First-principles data

Mo2IrRh (P4/mmm), +2.4% biaxial strain in the (001) plane; MS2; calculated VBM–CBM gap 0.0 eV
LaC₈ (P6/mmm); vdW-DF3-opt2; calculated VBM–CBM gap 0.0 eV
MgHgSn₂As₂P₂ (C2); HSEsol; calculated VBM–CBM gap 0.9 eV
Ni2GeO6 (C2/m), on the lattice of Pd2GeO6; r²SCAN; calculated VBM–CBM gap 0.9 eV
RbIrF₆ (R3̄m); HSE06; calculated VBM–CBM gap 1.9 eV
CaHe₂SnF₆ (Fm3̄m); HSE06; calculated VBM–CBM gap 8.5 eV
W₅Ta₄ (C2/m); HSE06; calculated VBM–CBM gap 0.0 eV
Si₃H₁₂GaN (R3m); rVV10; calculated VBM–CBM gap 4.2 eV
Ba₂AlTaO₆ (Fm3̄m), under uniaxial strain of +0.5% in the [001] direction; CAM-B3LYP; calculated VBM–CBM gap 8.3 eV
CdHg3Te4 (Amm2); HSE06; calculated VBM–CBM gap 0.4 eV
HfSeTe (P3m1), +3% biaxial strain parallel to (0001); HSE06+D3(BJ); calculated VBM–CBM gap 0.5 eV
LuNbSe₄ (P2/c); DD-r²SCANH; calculated VBM–CBM gap 0.8 eV
TiZn₂ (P3̄m1), with the lattice vectors of ScZn₂; PBEsol+DMFT; calculated VBM–CBM gap 0.0 eV
AlB4N5 (R3m); r²SCANh; calculated VBM–CBM gap 4.2 eV
BaCaIn₂Al₂Te₈ (P422), -2% biaxial strain parallel to (001); rev-vdW-DF2; calculated VBM–CBM gap 0.6 eV
LaPtAs (Cmcm); r²SCAN; calculated VBM–CBM gap 0.0 eV